ordered Cd0.5Zn0.5S0.25Se0.75 [Amm2, no. 38], point defect Bi_Se (site 2 of 2), 1 in every 12 substituted | HSE06 (remark: doubtful: it includes the strain energy of another functional's geometry) | ΔE_sub 2.93 eV
RhPt3 [P4/mmm, no. 123], point defect Pd_Pt (site 1 of 2), +2.4% (001) epitaxial strain, dopant fraction 1/24 | r2SCAN | ΔE_sub 0.03 eV
TiBi4 [C2/c], Zr substituting for Ti, 1 in 6 | r2SCAN+SOC (remark: doubtful: it includes the strain energy of another functional's geometry) | ΔE_sub -0.20 eV
Ti2CuH2 [I4/mmm, no. 139], point defect Ni_Cu, 1 in every 5 substituted | r2SCAN+rVV10 | ΔE_sub -0.32 eV
ordered CdS0.2Te0.8 [Cm, no. 8], point defect P_Te (site 2 of 4), 1 in every 12 substituted | SevenNet-l3i5 (machine-learned potential) | ΔE_sub 0.91 eV
ordered Ga0.5Al0.5P [P3m1, no. 156], point defect In_Al (site 3 of 4), 1 in every 16 substituted | PBEsol | ΔE_sub 0.90 eV
In6GaBi [P4/mmm, no. 123], point defect Hg_In (next to 4 Ga and 8 In), 1 in every 24 substituted | r2SCAN (remark: doubtful) | ΔE_sub -0.07 eV
2H-tantalum disulfide, point defect La_Ta, 1 in every 8 substituted | PET-OMAD-S (machine-learned potential) (remark: doubtful: it includes the strain energy of another functional's geometry) | ΔE_sub 1.54 eV
MgCu2Zn10 [P-1, no. 2], point defect Co_Cu (site 2 of 2), 1 in every 4 substituted | r2SCAN | ΔE_sub 0.24 eV
YNi2Zn3 [P6/mmm, no. 191], point defect Hf_Y, 1 in every 6 substituted | r2SCAN+SOC | ΔE_sub 0.66 eV
orthorhombic SrCuO2, point defect Mo_Cu, 1 in every 8 substituted | HSE06 (remark: doubtful: it includes the strain energy of another functional's geometry) | ΔE_sub -3.65 eV
Ba2MgO3 [C2/c], As substituting for O (site 1 of 4), 1 in 12 | PBEsol | ΔE_sub 5.80 eV